Task: estimate the r2SCAN+rVV10 result for wurtzite-structure GaN containing 12.5 at.% strontium and 12.5 at.% titanium relative to total cations (0 GPa, one Ga₃₆Sr₆Ti₆N₄₈ quasirandom supercell, spatially uniform +P to −P switching through P6_3/mmc) (remark: not checked against measurements).
Answer: ferroelectric switching barrier 351.8 meV per formula unit, end-point energy difference of the switching path (final minus initial) at fixed dopant arrangement -2.7 meV per formula unit and Psp (half the switching charge along c) 123.3 μC/cm²

Q: What does DFT (LDA) give for scandium-doped wurtzite GaN (50% of cation sites) (film orientation (0001), biaxial strain -3%, one Ga₂₄Sc₂₄N₄₈ SQS, switching path: uniform, via layered hexagonal) (remark: not checked against measurements)?
A: The ferroelectric switching barrier is 336.1 meV per formula unit and the end-point energy difference of the switching path (final minus initial) at fixed dopant arrangement is 0.7 meV per formula unit.

Task: estimate the r2SCAN+rVV10 result for wurtzite GaN with compensating vacancies on 2.08% of the cation sites and compensating vacancies on 2.08% of the N sites (stress-free, Ga47N47 cell, uniform polarization reversal through the layered hexagonal structure) (remark: not checked against measurements).
Answer: ferroelectric switching barrier 417.7 meV per formula unit and end-point energy difference of the switching path (final minus initial) at fixed dopant arrangement -0.1 meV per formula unit

Task: estimate the r2SCAN+rVV10 result for wurtzite Al₀.₇₅Sc₀.₂₅N with 4.17% Be on the cation sublattice and 4.17% O on the anion sublattice (stress-free, single Al₃₄Sc₁₂Be₂N₄₆O₂ special quasirandom structure, lowest-barrier path found without constraints for polarization reversal in 48 formula units) (remark: not checked against measurements).
Answer: ferroelectric switching barrier 65.4 meV per formula unit

Q: What does DFT (r2SCAN) give for beryllium-doped wurtzite ZnO (33.3% of cation sites) (stress-free, single Zn₃₂Be₁₆O₄₈ special quasirandom structure, lowest-barrier path found without constraints for polarization reversal in 48 formula units) (remark: not checked against measurements)?
A: The ferroelectric switching barrier is 52.5 meV per formula unit.

Task: estimate the DFT (PBEsol) result for polar orthorhombic (Pca21) Hf0.5Zr0.5O2 with Ca on 3.12% of the cation sites and compensating vacancies on 1.56% of the O sites ((001) film at -1% biaxial strain, one quasi-random Zr16Hf15CaO63 cell, lowest unconstrained path found for polarization reversal in 32 formula units) (remark: not checked against measurements).
Answer: ferroelectric switching barrier 29.8 meV per formula unit

Q: What does r2SCAN+rVV10 give for gadolinium-doped wurtzite AlN (33.3% of cation sites) ((0001) layer, +1% biaxial strain, one quasi-random Al₃₂Gd₁₆N₄₈ structure, lowest polarization-inversion path found with no constraint on the path, 48 formula units) (remark: not checked against measurements)?
A: The ferroelectric switching barrier is 29.0 meV per formula unit.

Q: What does DFT (LDA) give for ZrO₂:(Sc,Nb) in the polar Pca2₁ phase, on 3.12% and 3.12% of cation sites respectively (stress-free, single Zr₃₀ScNbO₆₄ special quasirandom structure, collective polarization reversal through the Pbcm intermediate with oxygen crossing the cation planes) (remark: not checked against measurements)?
A: The ferroelectric switching barrier is 129.4 meV per formula unit, the end-point energy difference of the switching path (final minus initial) at fixed dopant arrangement is -0.1 meV per formula unit and the Psp (half the switching charge along c) is 66.3 μC/cm².

Q: What does r2SCAN+rVV10 give for yttrium-doped wurtzite GaN (16.7% of cation sites) ((0001) layer, +3% biaxial strain, one quasi-random Ga₄₀Y₈N₄₈ structure, lowest polarization-inversion path found with no constraint on the path, 48 formula units) (remark: not checked against measurements)?
A: The ferroelectric switching barrier is 76.3 meV per formula unit.

Q: What does DFT (r2SCAN) give for wurtzite AlN with La on 16.7% of the cation sites ((0001) film at +3% biaxial strain, one quasi-random Al40La8N48 cell, lowest unconstrained path found for polarization reversal in 48 formula units) (remark: not checked against measurements)?
A: The ferroelectric switching barrier is 32.7 meV per formula unit.

Q: What does DFT (r2SCAN) give for HfO₂:Ba (Pca2₁, 6.25% cation-site substitution, 3.12% of O sites vacant for charge balance) (stress-free, single Hf₃₀Ba₂O₆₂ special quasirandom structure, lowest-barrier path found without constraints for polarization reversal in 32 formula units) (remark: not checked against measurements)?
A: The ferroelectric switching barrier is 28.7 meV per formula unit.

Task: estimate the DFT (r2SCAN) result for HfO₂:(La,Ta) in the polar Pca2₁ phase, on 6.25% and 6.25% of cation sites respectively (mechanically free, single SQS configuration Hf₂₈La₂Ta₂O₆₄, uniform polarization flip, spacer layers turn polar and polar layers turn into spacers) (remark: not checked against measurements; another path to the same state is lower).
Answer: ferroelectric switching barrier 42.2 meV per formula unit